First-principles data

| compound | space group | system | method | remark | surface energy [J/m²] |
|---|---|---|---|---|---|
| BiTlP2Se6 | P21/c | (10-1) surface plane | r2SCAN+rVV10 | - | 0.3 |
| Zn3Au3Ag2 | Immm | (001) surface plane | r2SCAN meta-GGA | - | 1.0 |
| In4Te | I4/m | (310) surface plane | r2SCAN+rVV10 | perhaps lowered by a distortion | 0.4 |
| YBi2O4Br | P4/mmm | (001) surface | r2SCAN+rVV10 | may be polar | 1.1 |
| In2RuLi | Fm-3m | (110) surface plane | r2SCAN+rVV10 | - | 1.2 |
| tetragonal double perovskite WZnSr2O6 | - | (112) surface plane | r2SCAN meta-GGA | - | 1.1 |
| scheelite-type TcAgO4 | - | (213) surface plane | r2SCAN meta-GGA | - | 0.3 |
| Ru4U2Y3 | C2/m | (10-1) surface plane | r2SCAN meta-GGA | - | 1.3 |
| Sc4TeS2 | Cmcm | (001) surface plane | r2SCAN+rVV10 | - | 1.1 |
| Nb2Si | I4/mcm | (112) surface plane | r2SCAN meta-GGA | - | 2.4 |
| Ta2Nb2C3 | C2/m | (31-1) surface | r2SCAN meta-GGA | - | 2.1 |
| Pb2GeTeSe2 | P3m1 | (10-11) surface plane | r2SCAN+rVV10 | - | 0.4 |
| In2AlN3 | Cmc21 | (310) surface | DFT (PBEsol) | - | 1.6 |
| thortveitite-type Sc2Ge2O7 | C2/m | (20-1) surface plane | r2SCAN meta-GGA | - | 1.1 |
| PtFe2 | I4/mmm | (101) surface plane | r2SCAN meta-GGA | - | 2.0 |
| Ta2BaO6 | P-31m | (10-12) surface plane | r2SCAN meta-GGA | - | 0.7 |